Calculated properties

formula  system  functional  remark  result
a-In–Ga–Zn–O with cation ratio In:Ga:Zn = 2:1:1  14 O atoms (those within 4 Å of the defect) at an O vacancy holding one H (charge -1; as H on metal; the missing O was bonded to 1 In, 1 Ga and 2 Zn; nearest metals In at 1.8 Å, Zn at 2.0 Å, Zn at 2.3 Å, Ga at 2.7 Å and Ga at 3.5 Å)  r²SCAN  not checked against measurements; a learned potential made the glass; it may ionize in a larger cell; metals trap two of the electrons, and in HSE06 such forms are almost never as stable as charge +1; without the cell's charged background, about 0.2 eV higher per unit of positive charge  initial-state contribution to the mean oxygen 1s binding-energy shift from the same atoms in the absence of the defect -0.07 eV
W(001)/orthorhombic Hf₀.₅Zr₀.₅O₂/W(001) stack with 6.0 extra O atoms per nm²  model's 55 O atoms bonded to two Hf and two Zr in the orthorhombic Hf0.5Zr0.5O2 in a stack  PBEsol on r²SCAN geometries  atoms' shifts narrowly missed their lab check; one small model of the interface; the stack has a lower, rebuilt form; the shift's zero is unsure by a few tenths of an eV  mean initial-state O 1s binding-energy shift (relative to the mean line 3 to 5.5 Å from the metal in the orthorhombic Hf0.5Zr0.5O2) 0.14 eV; lowest initial-state O 1s binding-energy shift (relative to the mean line 3 to 5.5 Å from the metal in the orthorhombic Hf0.5Zr0.5O2) -0.28 eV; highest initial-state O 1s binding-energy shift (relative to the mean line 3 to 5.5 Å from the metal in the orthorhombic Hf0.5Zr0.5O2) 0.55 eV
amorphous InGaZnO₄ with a low mass density of 5.53 g cm⁻³  14 O atoms (those within 4 Å of the defect) at an O vacancy holding one H (charge -1; as H on metal; the missing O was bonded to 1 In and 2 Zn; nearest metals Zn at 1.2 Å, In at 1.9 Å, Zn at 2.1 Å, Ga at 3.1 Å and Zn at 3.7 Å)  r²SCAN  not checked against measurements; a learned potential made the glass; metals trap two of the electrons, and in HSE06 such forms are almost never as stable as charge +1; includes a lasting rearrangement of the glass; without the cell's charged background, about 0.2 eV higher per unit of positive charge  initial-state contribution to the mean oxygen 1s binding-energy shift from the same atoms in the absence of the defect -0.09 eV
a-In–Ga–Zn–O with cation ratio In:Ga:Zn = 1:1:2  12 non-hydroxyl O atoms (those within 4 Å of the defect) at interstitial H (charge -1; as a hydroxyl; nearest metals Ga at 2.3 Å, Zn at 2.4 Å, Zn at 2.5 Å, Ga at 2.6 Å and In at 2.8 Å)  r²SCAN  not checked against measurements; a learned potential made the glass; metals trap two of the electrons, and in HSE06 such forms are almost never as stable as charge +1; includes a lasting rearrangement of the glass; without the cell's charged background, about 0.2 eV higher per unit of positive charge  initial-state contribution to the mean oxygen 1s binding-energy shift from the same atoms in the absence of the defect -0.05 eV
amorphous Al₂O₃ film on amorphous Si₃N₄  model's 7 O atoms bonded to two Al and one Si in the amorphous Al2O3 in a stack  PBEsol on HSE06 geometries  atoms' shifts narrowly missed their lab check; one small model of the interface  mean initial-state O 1s BE shift vs. the mean line inside the a-Al₂O₃ 0.12 eV; minimum O 1s binding-energy shift in the initial-state approximation, referenced to the mean line inside the amorphous Al₂O₃ layer -0.47 eV; upper end of the range of initial-state O 1s binding-energy shifts from the average line inside the a-Al₂O₃ 1.38 eV
a-In–Ga–Zn–O with cation ratio In:Ga:Zn = 3:1:1  12 non-hydroxyl O atoms (those within 4 Å of the defect) at interstitial H (charge +1; as a hydroxyl; nearest metals In at 2.5 Å, Ga at 2.6 Å, In at 2.7 Å, In at 2.7 Å and In at 2.8 Å)  r²SCAN  not checked against measurements; a learned potential made the glass; without the cell's charged background, about 0.2 eV higher per unit of positive charge  initial-state contribution to the mean oxygen 1s binding-energy shift from the same atoms in the absence of the defect 0.14 eV
a-In–Ga–Zn–O with cation ratio In:Ga:Zn = 3:1:2  13 O atoms (those within 4 Å of the defect) at interstitial H (charge -1; as H on metal; nearest metals In at 1.7 Å, Ga at 1.9 Å, Zn at 2.9 Å, Ga at 3.0 Å and Ga at 3.2 Å)  r²SCAN  not checked against measurements; a learned potential made the glass; usually not the lowest form at this charge; without the cell's charged background, about 0.2 eV higher per unit of positive charge  initial-state contribution to the mean oxygen 1s binding-energy shift from the same atoms in the absence of the defect -0.23 eV
a-In–Ga–Zn–O with cation ratio In:Ga:Zn = 1:1:4  12 O atoms (those within 4 Å of the defect) at an O vacancy holding one H (charge +1; as H on metal; the missing O was bonded to 1 Ga and 3 Zn; nearest metals Ga at 1.7 Å, Zn at 1.9 Å, Zn at 2.5 Å, Zn at 2.6 Å and Zn at 3.2 Å)  r²SCAN  not checked against measurements; a learned potential made the glass; includes a lasting rearrangement of the glass; without the cell's charged background, about 0.2 eV higher per unit of positive charge  initial-state contribution to the mean oxygen 1s binding-energy shift from the same atoms in the absence of the defect 0.03 eV
a-In–Ga–Zn–O with cation ratio In:Ga:Zn = 5:1:3  12 non-hydroxyl O atoms (those within 4 Å of the defect) at interstitial H (charge -1; as a hydroxyl; nearest metals Zn at 2.7 Å, In at 2.8 Å, In at 2.8 Å, In at 2.8 Å and Zn at 2.9 Å)  r²SCAN  not checked against measurements; a learned potential made the glass; it may ionize in a larger cell; metals trap two of the electrons, and in HSE06 such forms are almost never as stable as charge +1; includes a lasting rearrangement of the glass; without the cell's charged background, about 0.2 eV higher per unit of positive charge  initial-state contribution to the mean oxygen 1s binding-energy shift from the same atoms in the absence of the defect 0.04 eV
amorphous GaZnO_x (Ga/Zn = 1/5)  13 non-hydroxyl O atoms (those within 4 Å of the defect) at interstitial H (charge -1; as a hydroxyl; nearest metals Zn at 2.2 Å, Ga at 2.3 Å, Zn at 2.5 Å, Zn at 2.6 Å and Zn at 2.7 Å)  r²SCAN  not checked against measurements; a learned potential made the glass; metals trap two of the electrons, and in HSE06 such forms are almost never as stable as charge +1; includes a lasting rearrangement of the glass; without the cell's charged background, about 0.2 eV higher per unit of positive charge  initial-state contribution to the mean oxygen 1s binding-energy shift from the same atoms in the absence of the defect -0.19 eV
SiO₂-on-Si₃N₄ structure  model's 75 O atoms bonded to two Si in the amorphous SiO2 in a stack  PBEsol on HSE06 geometries  atoms' shifts narrowly missed their lab check; one small model of the interface  mean initial-state O 1s BE shift vs. the mean line inside the a-SiO₂ 0.02 eV; minimum O 1s binding-energy shift in the initial-state approximation, referenced to the mean line inside the amorphous SiO₂ layer -0.39 eV; upper end of the range of initial-state O 1s binding-energy shifts from the average line inside the a-SiO₂ 0.33 eV
Si₄O₅N₂/Si(001)  model's 54 O atoms bonded to two Si in the amorphous Si4O5N2 in a stack  PBEsol on HSE06 geometries  atoms' shifts narrowly missed their lab check; one small model of the interface  mean initial-state O 1s BE shift vs. the mean line inside the a-Si₄O₅N₂ -0.01 eV; minimum O 1s binding-energy shift in the initial-state approximation, referenced to the mean line inside the amorphous Si₄O₅N₂ layer -0.43 eV; upper end of the range of initial-state O 1s binding-energy shifts from the average line inside the a-Si₄O₅N₂ 0.47 eV